At the r2SCAN ΔSCF on r2SCAN+rVV10 geometries level, a surface Ta atom (bonded to 5 N, and to O of the adsorbate; 0.7 Å below the adsorbate-free surface's top heavy atom; one of 2 alike) beside intact adsorbed W(CO)6 on distorted form of the adsorbate-free c-TaN(100) surface (surface concentration Γ = 0.65 nm⁻²) (remark: its lab check passed, but had no case like this; the thin slab distorts; the surface is metastable, as it has a lower form; a lower magnetic state wasn't used; the slab is probably too thin, so it may be 0.4 eV off; its calibration, in a metal, may not carry over) shows a core-level Ta 4f7/2 binding energy (from the Fermi level, calibrated to one measured line) of 24.10 eV. According to PBEsol ΔSCF on r2SCAN+rVV10 geometries, a surface Ta atom (bonded to H and 10 Ta, and to 2 C of the adsorbate; 0.1 Å above the adsorbate-free surface's top heavy atom; one of 2 alike) beside reacted GaEt3 (split into C2H5Ga (on Ta), C2H5 (on Ta), C2H4 (on Ta) and H (on Ta)) on clean (110) surface of tantalum (surface concentration Γ = 0.81 nm⁻²) (remark: its lab check passed, but had no case like this; other products may be lower) has a core-level Ta 4f7/2 binding energy (from the Fermi level, calibrated to one measured line) of 22.00 eV and a core-level Ta 4f7/2 binding-energy shift (relative to the substrate's own line) of 0.43 eV.